Calculated properties

Crystal & Method & Smallest bond length between N of the adsorbate and Ti of the surface [Å] & Maximum C-H bond length within the adsorbate [Å] & r(C–N) within the adsorbate [Å] \\
\hline
CH$_2$N* on N/Ti-terminated TiN(100) & rev-vdW-DF2 & 1.94 & 1.12 & 1.26 \\